compound & space group & case & method & remark & result \\
\hline
aqueous conversion of [Ti(C2H3O3)(OH)3(H2O)] (distorted octahedral, singlet, ligand bound by 1 alcohol OH and 1 carboxyl O, protonated at coordinated alcohol O) to [Ti(C2H2O3)(OH)2(H2O)] (trigonal bipyramidal, singlet, ligand bound by 1 alcohol O and 1 carboxyl O) & - & balanced by liquid water; ligand, in any protonation state: glycolate & PBE0-D3(BJ)/SMD//B3LYP-D4 with no outer waters & not checked against measurements & standard Gibbs energy change at 25 °C -2.8 kJ mol⁻¹ \\
clean a-HfO$_{2}$ & - & reaction Hf(acac)2* + Hacac(g) → Hf(acac)3* + H* (on O) at a top Hf atom (originally bonded to 5 O), periodic surface cell, 1.19 nm² in area & rev-vdW-DF2//r2SCAN+rVV10 & not checked against measurements; a state may be metastable; crowded by its periodic images; one patch of a glass that a learned potential made & reaction energy for uptake of the ligand -1.15 eV \\
clean (111) surface of platinum & - & one impact of a neutral 14.3 eV Xe atom, projectile launched 45° from the normal, aimed to miss one top-layer platinum atom by 1.40 Å and another by 1.12 Å, 0 K substrate & RPBE molecular dynamics & not checked against measurements; one trajectory, not a mean & number of slab bonds that remain broken 0.00 \\
XeF$_{2}$ adsorbed on W(110)-(2×1)-O with 0.5 ML O in threefold hollows & - & coverage 0.88 per nm², reacted: split into Xe (unbound) and 2 × F (on W), 2 Xe-F bonds opened & vdW-DF2 & - & d$_{min}$(F_ads-W_surf) 2.17 Å \\
β-gallium oxide & No. 12 & point defect Au$_\text{Ga}$, Ga_oct site, charge state +2, n$_{def}$ = 1 × 10²⁰ cm⁻³, scattering by free carriers not included & HSE06 (partly with r2SCAN force constants) + T-matrix and Boltzmann transport & the same calculation in r2SCAN missed its lab check on dopants that give free carriers; the defect's scattering is probably a little low & defect contribution to the mean phonon scattering rate at 1.5 THz 2.7 ns⁻¹; defect contribution to the mean phonon scattering rate at 2 THz 11 ns⁻¹; defect contribution to the mean phonon scattering rate at 3 THz 52 ns⁻¹; defect contribution to the mean phonon scattering rate at 4 THz 66 ns⁻¹; defect contribution to the mean phonon scattering rate at 6 THz 82 ns⁻¹ \\
Si dangling bond (three C back bonds) near the interface of SiO$_{2}$ with the polar faces of 4H-SiC & - & 0.8 Å into the 4H-SiC from interface 1, the Si face, (0001), of 4H-SiC against SiO2, total charge 0, reaction: Si-H + NH3 → Si-NH2 + H2 & r2SCAN+rVV10 & one path at one site in one model; the bonds that change differ from those named; not checked against measurements & energy difference between final and initial states, E$_{f}$ − E$_{i}$ 0.10 eV \\
single Mo atom on freestanding 1T-TiS$_{2}$ monolayer with two S vacancies at nearest sites on opposite faces & - & - & HSE06+rVV10 on r2SCAN+rVV10 geometries & the same calculation in r2SCAN+rVV10 missed its lab check; the empty opening is metastable & transition-state energy for penetration relative to the free atom -2.79 eV; energy at the top of the pass-through path measured from the adatom state on the pristine monolayer 1.08 eV \\
amorphous indium gallium zinc oxide with an atomic ratio of In:Ga:Zn = 4:1:1 & - & H atom (neighbours In at 1.75 Å (which has 3 O); nearest O at 2.56 and 2.70 Å) at an O vacancy holding one H (charge -1; as H on metal; the missing O was bonded to 3 In and 1 Ga; nearest metals In at 2.2 Å, In at 2.2 Å, Ga at 2.6 Å, In at 2.9 Å and In at 3.0 Å) & LAK on r2SCAN geometries & such values missed their lab check, which had only other elements; a learned potential made the glass; metals trap two of the electrons, and in HSE06 such forms are almost never as stable as charge +1; includes a lasting rearrangement of the glass & ²H QCC (C_Q) 0.063 MHz; quadrupolar asymmetry parameter η$_{Q}$ 0.17 \\
Si & Fd-3m & cleavage on the (111) plane, cut between atomic planes 2.36 Å apart & DFT-r2SCAN & - & traction at a rigid opening displacement of 1.4 Å 15.0 GPa; traction at a rigid opening displacement of 1.9 Å 4.78 GPa; traction at a rigid opening displacement of 2.6 Å 1.31 GPa; traction at a rigid opening displacement of 3.6 Å 0.21 GPa \\
beta-silicon nitride & - & point defect O$_\text{N}$, nitrogen site having 3 silicon neighbours, mean distance 1.73 Å, excess of spin-up over spin-down worth 1 μB at charge 0 and 0 μB at charge -1 & DFT-r2SCAN & one charge is never the lowest (negative U); such values missed their lab check & PL FWHM (0 K, hole capture, initial charge -1) 0.63 eV \\
gas-phase dissociative ionization e⁻ + GeH(vinyl) → Ge(vinyl) + H⁺ + 2 e⁻ & - & - & B2GP-PLYP-D3(BJ)//ωB97X-D3(BJ) & not checked against measurements & thermochemical reaction threshold ΔE(0 K) 16.45 eV \\
clean α-Al$_{2}$O$_{3}$(0001) surface & - & surface Al atom (bonded to 6 O; 0.7 Å below the adsorbate-free surface's top heavy atom) beside reacted SiH3Cl (split into SiH3 (on O) and Cl (on Al)), surface coverage 0.73 nm⁻² & PBEsol ΔSCF on r2SCAN+rVV10 geometries & its lab check passed, but had no case like this; other products may be lower & Al 2p3/2 CLS relative to the substrate component 0.07 eV \\